First-principles data

* Ni29Al5P5 (P4mm): DFT (r2SCAN) crystal density 7.61 g/cm3, formation energy ΔE_cp relative to the most competing phases 15 meV/atom, energy of cohesion 4.82 eV/atom, N(E_F) 0.37 per eV per atom
* LaBi2SbS6 (P21/m): r2SCAN+rVV10 crystal density 5.57 g/cm3, energy of cohesion 3.99 eV/atom